With r²SCAN+D3(BJ), we obtain for BaLaBi₂Sb₂ (barium lanthanum bismuth antimonide) (Cm) (remark: doubtful: it includes the strain energy of another functional's geometry) a heat of formation of -0.72 eV per atom.
Calculations on intermetallic RhCuAl₃ (P3̄m1) with DFT (PBE) yield a heat of formation of -0.59 eV per atom.